FeCo2Zn (No. 225) by r2SCAN meta-GGA → elastic constant C12 165.3 GPa, elastic constant C44 149.4 GPa, highest spin moment of any atom 2.887 μB, Poisson's ratio (Voigt–Reuss–Hill average) 0.325